FePdMg₂N (P4/mmm) was studied in MACE-MPA-0 (machine-learned potential), where its elastic stiffness constant C44 equals 56.50 GPa, its Hill-averaged Poisson ratio equals 0.295, its polycrystalline P-wave velocity equals 5.325 km s⁻¹, its polycrystalline transverse sound velocity equals 2.870 km s⁻¹ and its Debye temperature from elastic constants equals 402.3 K.
Within MACE-MPA-0 (machine-learned potential), V₂CrIr₉ (P4/mmm) is found to have an elastic stiffness constant C44 of 252.8 GPa, a Hill-averaged Poisson ratio of 0.233, a polycrystalline P-wave velocity of 5.906 km s⁻¹, a polycrystalline transverse sound velocity of 3.485 km s⁻¹ and a Debye temperature from elastic constants of 475.7 K.